Computed values

r²SCAN run on MgZn₄Se₅(11-21) surface (#156) finished: surface energy = 0.46 J/m2